{"formula": "Cl as an interstitial at the interface of SiO2 on Si(110), abrupt model", "case": "1.59×10¹⁴ per cm²", "xc": "HSE06", "remark": "another sort of site lies lower; a nearly equal site gives another shift; a lone dopant may differ; an idealized interface; this method failed its lab check", "interface segregation energy E_seg with respect to bulk Si [eV]": -2.01, "electron potential energy step due to the dopant, SiO₂ side minus Si side [eV]": 0.27}
{"formula": "Al-for-Ge or Al-for-Si substitution at the heterointerface of SiO₂ on (001)-oriented Si₀.₅Ge₀.₅", "case": "at a coverage of 1.62 × 10¹⁴ atoms cm⁻²", "xc": "r2SCAN", "remark": "an idealized interface; this method failed its lab check", "segregation energy from bulk Si₀.₅Ge₀.₅ [eV]": -0.97}